DFT results

Hf6Sc2In in Immm by r²SCAN+SOC (remark: doubtful: it includes the strain energy of another functional's geometry) => mixing energy relative to Sc₈In and Hf₈In in the I4/mmm structure 27.60 meV per atom